Calculated properties

With r2SCAN, we obtain for H in an interstitial position neighboring N replacing C (H_i–N_C) in 4H-SiC (space group P6_3mc) (4H polytype, charge 0, Cs symmetry, local vibrational mode: the 3rd highest of 4) a harmonic frequency of 1330 cm-1 and a wavenumber ν̃ in the harmonic approximation for ²H on the defect's H site of 992 cm-1. With HSE06 on r2SCAN geometries, we obtain for an O atom (bonded to 3 In and 1 Zn; 3.36 Å from the defect) at an O vacancy (charge 0; the missing O was bonded to 2 In and 2 Zn; nearest metals In at 1.8 Å, In at 2.2 Å, Zn at 2.4 Å, Zn at 3.0 Å and Zn at 3.4 Å) in In-Ga-Zn oxide (amorphous, 1:1:4 metal atomic ratio) (remark: such values missed their lab check; a learned potential made the glass; it may ionize in a larger cell) a nuclear quadrupole coupling constant C_Q of ¹⁷O of -2.59 MHz. With r2SCAN+rVV10//rev-vdW-DF2, we obtain for the reaction CHCHCHCHCH* + O* → CHCHCHCCH* + OH* on Cu(111) (remark: not checked against measurements) an energy of reaction with all species adsorbed separately of -0.08 eV. With PBE0-D3(BJ), we obtain for the gas-phase reaction Mo(MeCp)(CO)2(NO) → Mo(MeCp)(CO)(NO) + CO a Mo-C bond length to the leaving ligand in the reactant of 1.977 Å, a total bond order to the leaving ligand (Wiberg-Mayer analysis) of 1.01, a relaxed force constant of the bond that breaks of 275 N/m, a q_Bader(leaving ligand) in the reactant of -0.29 e and a vertical electronic dissociation energy (unrelaxed fragments) of 251 kJ/mol. With LAK on r2SCAN geometries, we obtain for a Zn atom (bonded to 4 O at 1.88 to 2.23 Å) in amorphous Ga-Zn oxide (Ga:Zn = 1:5) (defect-free, quenched sample 2) (remark: such values missed their lab check; a learned potential made the glass) a ⁶⁷Zn quadrupolar coupling constant C_Q of -30.8 MHz. Calculations on V substituting for Rh at an intrinsic stacking fault (ISF) on (111) in Rh (space group Fm-3m) with r2SCAN (remark: not checked against measurements) yield an E_seg at the site nearest the fault plane, negative for binding of -0.161 eV. With r2SCAN+rVV10//rev-vdW-DF2, we obtain for rock salt HfC (remark: not checked against measurements) a harmonic-level free energy change on formation from the elements at 200 °C of -1.127 eV/atom, a harmonic-level free energy change on formation from the elements at 300 °C of -1.124 eV/atom and a harmonic-level free energy change on formation from the elements at 400 °C of -1.121 eV/atom. Calculations on an O atom (bonded to 1 In, 1 Ga and 1 Zn at 1.90 to 2.05 Å) in In-Ga-Zn oxide (amorphous, 2:1:1 metal atomic ratio) (non-defective cell, melt-quench realization 3) with HSE06 on r2SCAN geometries (remark: such values missed their lab check; a learned potential made the glass) yield a nuclear quadrupole coupling constant C_Q of ¹⁷O of 5.94 MHz. Calculations on gaseous BH2Ph⁻ (doublet, anion of: phenylborane) with ωB97X-D3(BJ) yield a ZPVE of 2.962 eV. With HSE06+rVV10 on r2SCAN+rVV10 geometries, we obtain for one K atom on freestanding single-layer h-BN with an isolated B monovacancy (remark: the same calculation in r2SCAN+rVV10 missed its lab check) a binding energy at the most stable site, relative to the free atom (positive = bound) of 4.17 eV, a saddle-point energy for permeation relative to the free atom of 1.65 eV, a relative energy of the deepest site (zero: adatom on pristine sheet) of -3.98 eV and a saddle-point energy for permeation through the sheet, relative to an adatom on the pristine sheet of 1.84 eV. With ωB97M-V//PBE0-D3(BJ), we obtain for gaseous ZrI (remark: spin-orbit coupling is treated only roughly) a spin multiplicity of the ground state of 4. With r2SCAN+rVV10, we obtain for the etch step *Ga + *OH + HF(g) → *Ga-F + H2O(g) (HF turning OH into H2O, with its F going to Ga) on amorphous InGaZnO4 with 6.9 OH per nm² (1.16 nm² cell) (remark: one patch of a glass that a learned potential made; the surface is metastable, as it has a lower form) a length of the Ga–F bond formed in the reaction, in the product geometry of 1.75 Å. With rev-vdW-DF2, we obtain for oxygen interstitial in the subsurface region of IrSi(011) (Si-terminated) (axes b < a < c, the most weakly bound atom of an adsorbed layer of 5.1 O atoms/nm² (4 per cell), with the others left on the surface, most stable site 2.15 to 4.3 Å deep) (remark: the layer reconstructs the surface, and other reconstructions may be lower; a whole plane shifted sideways, so it may depend on the slab's size; metastable, as a structure with another adatom moved lies lower) an O vibrational frequency (lowest of three modes, frozen lattice) of 306 cm-1, an O local vibrational mode (LVM) frequency, middle of three, host frozen of 432 cm-1 and a frequency ν of the stiffest of the three localized O modes with the host held fixed of 632 cm-1. With ωB97M(2)//PBE0-D3(BJ), we obtain for the gas-phase reaction SiPh(OMe)3 + H2O → SiPh(OH)(OMe)2 + MeOH (remark: not checked against measurements) a reaction enthalpy at 298 K of 4.2 kJ/mol. With HISS, we obtain for interstitial H near the interface of nitrided SiO2 on 4H-SiC(11-20) (site in a-SiO2 at 5.5 Å from interface no. 1, bound to 1 O in the +1 state and to 1 Si in the -1 state) (remark: one site in one model; its depth differs with its charge; the same calculation in HSE06 missed its lab check) a +1/-1 trap level above the valence band edge of 4H-SiC of 2.28 eV. Calculations on gaseous Hf(MeCp)2Me (name: methylbis(methylcyclopentadienyl)hafnium) with ωB97X-D3(BJ) yield a ZPVE of 7.068 eV. Calculations on gaseous LaBr2 with ωB97M-V//PBE0-D3(BJ) yield a spin multiplicity of the ground state of 2. Calculations on the reaction Si-O + H2O → Si-OH + H-O of one molecule with one Si-O bond in glassy phosphosilicate network of composition Si32P4O74 with 0.125 P atoms per Si (single typical site, bond length 1.62 Å, target Si coordination: 4 O, leaving O coordination: 2 Si, bond angle at O: 148°, molecule alongside but not yet reacted) with r2SCAN+rVV10 (remark: the glass is a bond-switching model) yield a d(Si–O) between the attacked and leaving atoms of 1.63 Å, a d(Si–O) between the attacked atom and the O from the molecule of 2.63 Å, a separation between the incoming molecule's O and the transferred H of 0.97 Å and a distance between the leaving O and the transferred H of 2.97 Å. With rev-vdW-DF2, we obtain for CHNH2* dissociation to NH2* + CH* on Si-terminated TiSi2 (C54) (111) a dTS(C-N), breaking bond of 2.03 Å, a modulus of the imaginary harmonic frequency of the transition structure on a rigid slab of 437 cm-1, a net adsorbate charge at the transition state from Bader analysis of -1.49 e and a zero-point vibrational energy correction to the forward reaction barrier of -0.10 eV. Calculations on an F atom (bonded to Hf of the surface) of reacted XeF2 (split into Xe (on Hf) and 2 × F (on Hf)) on hydroxylated (-111) surface of monoclinic HfO2 with 2.3 terminal and 2.3 bridging OH groups per nm² (at a coverage of 0.76/nm²) with PBEsol ΔSCF on r2SCAN+rVV10 geometries (remark: its lab check passed, but had no case like this; other products may be lower) yield a F 1s core ionization energy (relative to the vacuum level of the surface with no adsorbate, calibrated using one experimental peak) of 688.76 eV. Calculations on the reaction RhI3* → RhI2* + I* on Si-terminated MnP-type RhSi(011) (axes b < a < c) with r2SCAN+rVV10//rev-vdW-DF2 (remark: the same calculation in rev-vdW-DF2 missed its lab check) yield a barrier height from the adsorbed reactant to the transition state of 0.20 eV and a transition-state energy relative to the gas-phase reactant of -5.26 eV. Calculations on antipolar orthorhombic (Pbca) ZrO2 with Al on 3.12% of the cation sites and F on 1.56% of the anion sites (stress-free, one quasi-random Zr31AlO63F cell) with LDA (remark: not checked against measurements) yield a computed band gap (counting any defect levels) of 3.78 eV. Calculations on SnP3 (space group R-3m) (structure optimized with r2SCAN) with r2SCAN + spin-orbit coupling + Boltzmann transport with a constant mean free path (remark: the same calculation in r2SCAN missed its lab check) yield an effective carrier density derived from the magnitude of the averaged Hall coefficient at 295 K of 2.74 ×10²² cm⁻³ and a 295 K Hall mobility per nm of MFP of 0.834 cm² V⁻¹ s⁻¹. Calculations on gaseous ZnH(NEt2) (name: (diethylamido)hydridozinc) with ωB97X-D3(BJ) yield a Hirshfeld charge on Zn of 0.40 e, a q_Hirshfeld(terminal H on central Zn) of -0.17 e and a Hirshfeld partial charge on the diethylamino group of -0.23 e.